Computed values

- α-cristobalite SiO2(101) with 4.9 single silanols per nm², etch step (*NH)2(*O)SiF + HF(g) → (*NH)2SiF2 + *OH (HF breaking the Si-O back bond; NH in place of two of the site's O neighbours), 1.63 nm² cell: r2SCAN+rVV10 Si-F distance at the transition state (a bond that the reaction forms) 1.99 Å, O-H distance at the transition state (a bond that the reaction forms) 1.13 Å, fluorine–hydrogen separation in the transition state for the bond that breaks 1.24 angstrom, silicon–oxygen separation in the transition state for the bond that breaks 1.79 angstrom, lower limit of the transition-state imaginary vibrational frequency 501 cm^-1